DFT results

## α-quartz SiO₂(101̄0) with 7.6 vicinal silanols per nm², etch step (*O)3SiF + HF(g) + NH3(g) → (*O)2SiF2 + *OH + NH3(g) (HF breaking the Si-O back bond, with NH3 as the proton's relay), supercell cross-section 1.31 nm²
rev-vdW-DF2//r2SCAN+rVV10 results
remark: not checked against measurements; a better way to the gas may need less; the reference surface relaxed to a lower form
energy required to desorb the volatile reaction product: 0.37 eV

## pristine anatase TiO₂(101), etch step *Ti + *OH + HBr(g) → *Ti-Br + H2O(g) (HBr turning OH into H2O; once the site has reacted with 1 HBr), supercell cross-section 1.16 nm²
RPBE//r2SCAN+rVV10 results
remark: not checked against measurements; includes a rearrangement after desorption
energy required to desorb the volatile reaction product: 0.19 eV